Calculated properties

Crystal  Space group  Functional  Formation energy [eV per atom]
C₁₂H₁₈O₂S  C2  r2SCAN+rVV10  -0.2